Task: estimate the r2SCAN+rVV10 result for Sc3Bi2Te in C2/m.
Answer: formation energy -1.02 eV/atom

Task: estimate the r²SCAN result for Ti2V2Zn in I4/mmm.
Answer: formation energy -0.10 eV/atom

Q: What does r²SCAN give for LiNi3Si in Cmcm?
A: The formation energy is -0.36 eV/atom.

Q: What does r²SCAN give for Sc2Ru4Ga3 in C2/m?
A: The formation energy is -0.50 eV/atom.

Task: estimate the r2SCAN+rVV10 result for TiP2Se6 in Fdd2.
Answer: formation energy -0.50 eV/atom

Q: What does r2SCAN+rVV10 give for C32H36AsClNO4Rh in P1?
A: The formation energy is -0.15 eV/atom.

Task: estimate the r²SCAN result for K3Y3TcO8 in R-3m.
Answer: formation energy -2.76 eV/atom

Q: What does r2SCAN+rVV10 give for C18H32Cl2CoN12O4 in P-1?
A: The formation energy is -0.28 eV/atom.

Q: What does r²SCAN give for RbCaCoH6 in F-43m?
A: The formation energy is -0.37 eV/atom.

Task: estimate the r²SCAN result for Rb3Ho(BO3)2 in P-3m1.
Answer: formation energy -2.67 eV/atom

Task: estimate the r2SCAN+U result for Ce3WO6Cl3 in P6_3/m.
Answer: formation energy -3.17 eV/atom

Q: What does r²SCAN give for Mn2C in P-31m?
A: The formation energy is -0.04 eV/atom.